Computed values

Calculations on the In4GeAs2S (102) surface [I-4, No. 82] with r2SCAN+rVV10 yield a specific surface energy of 0.66 J m⁻².
Calculations on Y3MoO6 [R-3, No. 148] with r2SCAN yield a site magnetic moment (max.) of 1.74 μ_B, a saturation magnetization of 0.00 T and an energy change from FM to the most stable non-FM ordering of -4 meV per magnetic atom.
With band alignment in G0W0 (on r2SCAN's bands), we obtain for the BiNbO4 (001) surface [I41/a, No. 88] an E_vac − E_VBM at the G0W0 level of 8.15 eV and a G0W0 electron affinity of 3.88 eV.
Calculations on Zr6C5H [C2/m, No. 12] (no spin) with r2SCAN yield an E_form of -0.97 eV atom⁻¹.
Calculations on Bi15Sc16TaS48 [R3] with r2SCAN yield a compression modulus of 68 GPa.
Calculations on ZrVN [P4/nmm] (no spin) with r2SCAN yield a calculated density of 6.78 g/cm3, a cohesive energy of the solid of 6.41 eV atom⁻¹ and a Fermi-level density of states of 0.35 per eV per atom.
Calculations on TiV3O4 [Pm-3m] (no spin) with r2SCAN yield a calculated density of 6.00 g/cm3, a cohesive energy of the solid of 5.63 eV atom⁻¹ and a Fermi-level density of states of 0.871 per eV per atom.
With a fit to the RPA's screening (on r2SCAN's bands), we obtain for CaCl2 [Pbca] an inverse screening length of 1.30 Å⁻¹.